Compound	Space group	System	Theory	Result
Y2CoGa8	P4/mmm	-	PBEsol	ΔEf -0.54 eV atom⁻¹
triclinic C₅H₅BrNO₄Re	P1̄	pressurized to 2 GPa	HSE06+D3(BJ)	calculated band gap 4.00 eV
orthorhombic ScMoFe intermetallic	Imma	-	PBEsol	average volume per atom 15.4 Å3/atom
orthorhombic Rb₂CuPo₂	Ibam	under biaxial strain of +1% in the (001) plane	r2SCAN	maximum distance from Po to its first-shell neighbors 2.715 Å; strain perpendicular to the (001) plane -0.543 %
rhombohedral ZrNbO₄ (zirconium niobium oxide)	R3̄m	[0001] axis strained uniaxially by +1%	PET-MAD-S 1.6 (machine-learned potential)	strain energy per atom 0.813 meV/atom; uniaxial stress (tension positive) 2.336 GPa
tetragonal Co₄Ni₃ intermetallic	I4/mmm	-	PET-OMat-S (machine-learned potential)	G_Hill 96.43 GPa; VRH Young's modulus 245.1 GPa; elastic tensor component C11 341.9 GPa; elastic tensor component C12 58.58 GPa; elastic tensor component C13 138.2 GPa; elastic tensor component C33 251.8 GPa
trigonal Sr₃PbTi₂O₉ (strontium lead titanium oxide)	P3̄m1	-	MACE-MPA-0 (machine-learned potential)	average volume per atom 13.3 Å3/atom
CBr2S4	Pna21	-	rVV10	frequency of the lowest Γ-point optical mode (negative values denote imaginary frequencies) 24.24 cm^-1